DFT results

With r2SCAN + SOC, we obtain for holes in Al₄As₄CdS (R3m) a maximum PF/τ at 300 K with a Seebeck coefficient of at least 100 μV/K in magnitude of 2.5 ×10¹⁰ W/(m K² s) and a maximum PF/τ at 600 K with a Seebeck coefficient of at least 100 μV/K in magnitude of 13 ×10¹⁰ W/(m K² s).